## Na3Sr2EuBiAs2 in Amm2, #38
r2SCAN+rVV10 results
me*: 0.18 m₀